Task: estimate the rev-vdW-DF2//r2SCAN+rVV10 result for the reaction Al-O-H* + AlMe3 → Al-O-AlMe2* + CH4 (next cycle's ligand exchange; following O-H* + AlMe3 → O-AlMe2* + CH4 and then O-AlMe2* + H2O → O-AlMe(OH)* + CH4 and then O-AlMe(OH)* + H2O → O-Al(OH)2* + CH4; the grafted Al is bonded to one O and one OH of the surface) on α-cristobalite SiO2(101) with 4.9 single silanols per nm² (1.63 nm² cell) (remark: not checked against measurements; the reference surface relaxed to a lower form; the starting fragment isn't quite the equation's).
Answer: pre-reaction adsorption energy (negative = energetically favorable) -1.39 eV, ΔE from infinitely separated reactants to infinitely separated products -1.45 eV, ΔE from infinitely separated reactants to infinitely separated products for the best of the sites tested -1.72 eV, ΔE_rxn from separated reactants to products still adsorbed on the surface -1.63 eV and volatile by-product desorption energy 0.18 eV

Task: estimate the HSE06-D3(BJ)//r2SCAN+rVV10 with a ωB97M-V cluster correction result for the reaction Si-H* + SiH2Me2 → Si-SiHMe2* + H2 (ligand exchange on a hydrogen-ended surface) on Si(100)-2×1 slab with the dangling bond of every dimer atom saturated by one H (simulation cell of area 1.18 nm²) (remark: not checked against measurements).
Answer: pre-reaction adsorption energy (negative = energetically favorable) -0.37 eV, ΔE from infinitely separated reactants to infinitely separated products -0.21 eV, ΔE_rxn from separated reactants to products still adsorbed on the surface -0.24 eV and volatile by-product desorption energy 0.03 eV